* Sn3GeSi2N8 (Pm, no. 6), +1.5% (100) biaxial strain, out-of-plane dimension fixed: PET-OMAD-S+D3(BJ) (machine-learned potential) E(ε) − E(0) 6.116 meV/atom, direction-averaged in-plane stress σ_ip (positive for tension) 4.818 GPa